| compound | space group | system | method | ΔE_RPA for H2 evolution [eV per molecule] |
|---|---|---|---|---|
| titanium hydride (Ti3H2) | No. 71 | - | the RPA on a reaction (on r²SCAN's orbitals) | 1.17 |
| rubidium aluminum hydride (Rb2AlH5) | No. 62 | reaction: release_H2 | the RPA on a reaction (on r²SCAN's orbitals) | 0.96 |
| lanthanum aluminum hydride (LaAlH6) | No. 166 | - | the RPA on a reaction (on r²SCAN's orbitals) | 0.41 |